Computed values

When CaGe2Br6 in C2/m is calculated with r²SCAN+rVV10, the magnitude of e²qQ/h at the Ge site is 3.38 MHz and the highest NQR transition frequency for Ge is 0.561 MHz.
When ScZr2Ga9 in P4/mmm is calculated with r2SCAN, the magnitude of e²qQ/h at the Zr site is 0.940 MHz and the highest NQR transition frequency for Zr is 0.282 MHz.
We ran r²SCAN+rVV10 on triclinic Cs2LiNbS4 in #2 and found that its magnitude of e²qQ/h at the Nb site is 19.5 MHz and its highest NQR transition frequency for Nb is 3.16 MHz.
When hexagonal Hf2TaInC2 in #194 is calculated with r2SCAN, the magnitude of e²qQ/h at the Ta site is 488 MHz, the highest NQR transition frequency for Ta is 105 MHz, the zz component of the In electric-field-gradient tensor in its principal axis system is -23.3 ×10²¹ V/m², the EFG asymmetry parameter η at the In site is 0.00, the magnitude of e²qQ/h at the In site is 435 MHz and the highest NQR transition frequency for In is 72.6 MHz.